First-principles data

PBEsol on r2SCAN+rVV10 geometries gives perovskite SrZrO3 with 1 Zn for Zr and 1 O vacancy in 8 formula units (lowest arrangement found, stress-free, space group P1, pseudocubic axes a ≤ b ≤ c) (remark: this method missed its lab check) an aa component of the electronic dielectric tensor of 4.54, an ε∞ along b of 4.59 and an electronic (ion-clamped) permittivity along c of 4.61. r2SCAN+rVV10 predicts that the reaction AsH3(g) → AsH2* + H* (dissociative adsorption; AsH2 goes to the Ga atom and H to the As atom) at two bonded surface atoms (bare Ga and bare As) on bare GaAs(110) with an in-plane strain of −1.5% (in-plane supercell area 1.31 nm²) (remark: this method missed its lab check on barriers) has an energy barrier measured from the adsorbed state of 1.20 eV, an ETS − E(separated reactants) of 0.54 eV and a barrier for the reverse reaction of 0.70 eV. BEEF-vdW on rescaled rev-vdW-DF2 geometries predicts that a single fluorine solute atom on a substitutional site 0.3 Å below the (10-11) surface of ruthenium (fluorine relaxes away from the ideal site) (remark: the same calculation in rev-vdW-DF2 missed its lab check on pure metals) has a substitutional formation energy E_f (μ_F from gaseous HF minus 1/2 H2, μ_Ru from bulk solid Ru) of 0.44 eV and an E_seg (vs. equivalent site 4.4 Å deep, negative when this site is preferred) of -3.94 eV. hybrid DFT (HSE06) gives a pair made of tantalum on the hafnium site and yttrium on the zirconium site (Ta_Hf–Y_Zr) in HfZrO4 (No. 7) (polar orthorhombic phase, Hf and Zr in alternate (001) planes, charge -1, spin 1/2, about C1 symmetry, nucleus: O with 1 Ta at 2.04 Å, 1 Zr at 2.14 Å and 1 Hf at 2.16 Å, 2.04 Å from the atom with the most spin) a ¹⁷O isotropic hyperfine coupling constant of 4.08 MHz, an A_dip(¹⁷O) (A∥ = A_iso + 2A_dip) of -3.75 MHz, an e²qQ/h for ¹⁷O of 2.58 MHz, an asymmetry parameter of the electric-field-gradient (EFG) tensor of 0.22, a spin-up minus spin-down electron count in the atom's Voronoi cell of 0.040 electrons and a s-projected spin magnetization within the atom's PAW sphere of -0.001 electrons. optB88-vdW//rev-vdW-DF2 predicts that Al(CH3CH(CH2)CH3)3 adsorbed on Al-terminated RuAl(100) (remark: the same calculation in rev-vdW-DF2 missed its lab check on binding energies) has a Gibbs adsorption energy within the harmonic approximation at 200 °C and 10 Pa of -0.27 eV, a Gibbs adsorption energy within the harmonic approximation at 300 °C and 10 Pa of 0.04 eV and a Gibbs adsorption energy within the harmonic approximation at 400 °C and 10 Pa of 0.35 eV. DFT (PBEsol) gives a single Bi atom adsorbed at the B step edge (triangular microfacet) of Ag(111) an E_step − E_terrace (adatom at the lower step edge) of -0.629 eV. PBEsol on r2SCAN geometries gives nickel on the carbon site (Ni_C) in ZrC (No. 225) (remark: not checked against measurements) a dissolution energy of Ni with bulk Ni and diamond as reference states of 2.92 eV. DFT (PBEsol) predicts that polar orthorhombic (Pca21) HfO2 with Gd on 6.25% of the cation sites and compensating vacancies on 1.56% of the O sites ((111) film at -2% biaxial strain, one quasi-random Hf30Gd2O63 cell, uniform polarization reversal with oxygen crossing the cation planes, through Pbcm) (remark: not checked against measurements) has a polarisation switching barrier of 148.0 meV per formula unit, an energy of the switched state relative to the initial state, with the dopant sites unchanged of 9.1 meV per formula unit and a switched charge density along c divided by two (Ps) of 65.8 μC/cm². harmonic transition-state theory on r2SCAN+rVV10//rev-vdW-DF2 gives the breakdown of surface-bound CHCC to adsorbed CH and C2 fragments on (010)-oriented ScSi (Sc/Si surface termination, unit cell edges c < a < b) (remark: the same calculation in rev-vdW-DF2 missed its lab check on barriers) a log10 of the forward rate constant in s⁻¹ at 200 °C of -1.9, a log10 of the forward rate constant in s⁻¹ at 300 °C of 0.6, a log10 of the forward rate constant in s⁻¹ at 400 °C of 2.4 and a log10 kb (s⁻¹ per site, unit coverages) at 300 °C of 2.2. DFT (r2SCAN) predicts that He bound to the Si vacancy in VSi2 (No. 180) (He adjacent to 7 Si and 5 V) (remark: rough, from a coarse k-mesh) has a V_rel of 2.2 Å³. r2SCAN+rVV10 predicts that CH4 on the fully Si–OH terminated Si(111) surface (undissociated, 0.87 molecules/nm²) (remark: an idealized termination) has a q_ads (Bader, net) of 0.01 e and a vacuum-level change caused by the adsorbate of -0.03 eV. hybrid DFT (HSE06) predicts that sulfur-substituted monoclinic ZrO2, space group P21/c, with S on 1.56% of anion sites (Zr32O63S cell at its equilibrium lattice parameters) has an εr^S (static, mean) of 20.1, a minimum principal value of the static relative permittivity tensor at fixed strain of 16.8, an intermediate principal component of the static permittivity tensor (clamped) of 20.8 and a maximum principal value of the clamped static dielectric tensor (constant strain) of 22.8. harmonic transition-state theory on r2SCAN+rVV10//rev-vdW-DF2 predicts that the reaction Rh(CH2CHCH2)(CO)2* → Rh(CO)2* + CH2CHCH2* on Si-terminated MnP-type RhSi(011) (axes b < a < c) precovered with 3.8 CH2CHCH2 per nm² (slab cell with a surface area of 1.58 nm²) (remark: the same calculation in rev-vdW-DF2 missed its lab check on clean surfaces' barriers; the layer has a lower arrangement that the search missed; the saddle has no imaginary mode on a rigid slab; the surface itself rearranges; any barrier to entering the layer is left out; may be too fast, as any rise to the separated fragments isn't counted) has a common logarithm of the reaction probability per surface collision from the gas phase at 300 °C, layer blocking not included of 0.0. transition-state theory on PBEsol with r2SCAN+rVV10's prefactor predicts that a single Cu adatom at an A step (with a square microfacet) of Mg(0001) (remark: the same calculation in r2SCAN+rVV10 missed its lab check on barriers; the adatom is metastable, as it's lower once it enters or rearranges the surface) has an interlayer mass-transport rate per path, hopping mechanism, downward, at 25 °C of 3e+07 s⁻¹, an interlayer mass-transport rate per path, hopping mechanism, downward, at 100 °C of 2.9e+08 s⁻¹, an interlayer mass-transport rate per path, hopping mechanism, downward, at 250 °C of 3.9e+09 s⁻¹ and an interlayer mass-transport rate per path, hopping mechanism, downward, at 400 °C of 1.7e+10 s⁻¹. optB88-vdW//rev-vdW-DF2 predicts that TiI4 on Al-terminated Al3Ti(110) with 6.4 I atoms per nm² preadsorbed (slab cell with a surface area of 1.4 nm²) (remark: the same calculation in rev-vdW-DF2 missed its lab check on clean surfaces; the layer has a lower arrangement that the search missed) has a ΔE_ads (negative for stable adsorption) of -0.77 eV. ωB97M-V//r2SCAN+rVV10 predicts that the reaction Ni* + pyridine(g) → Ni(py)* (py = pyridine) at a top Ni atom (originally bonded to 5 F) on NiF2(110) (1.20 nm² cell) (remark: not checked against measurements) has a ΔE_uptake of the ligand of -1.91 eV.